First-principles data

formula & space group & system & theory & lattice constant a [Å] & lattice parameter c [Å] & volumetric mass density [g/cm³] & ⟨dNN⟩ [Å] & minimum first-shell coordination distance d_min of Se [Å] & distance from Se to its farthest first-shell neighbor [Å] \\
\hline
trigonal TaWSe3Te & P3m1 & under uniaxial strain of -0.8% in the [11-20] direction & PBE+D3(BJ) & 3.394 & 13.00 & 9.391 & 2.593 & 2.552 & 2.573 \\